formula	symmetry	case	functional	static ε$_{r}$
Ga$_{2}$InYN$_{4}$	I-4, tetragonal	-1.2% biaxial strain in the (001) plane	DFT (r2SCAN)	11.7